Calculated properties

| crystal | space group | system | method | remark | valence band maximum below the vacuum level [eV] | observed |
|---|---|---|---|---|---|---|
| BaGaO5Sb(100) surface | C2/c, #15 | top layer O, then O and BaGaSbO, from the bulk band edges | DFT-HSE06 | - | 7.5 | - |
| half-Heusler DyPtSb(100) surface | - | top layer half a plane of Pt, then DySb, from the bulk band edges | DFT-HSE06 | 4f levels left out | 3.9 | - |
| strontium dioxide(201) surface | Pnma, #62 | top layer O, then Sr, from the bulk band edges | DFT-HSE06 | - | 4.7 | - |
| molybdic anhydride(010) surface | Pc, #7 | top layer O, then half a plane of O and O, from the bulk band edges | r2SCAN+rVV10 | - | 9.1 | MoO3 (Pnma): ionisation energy = 9.5 eV |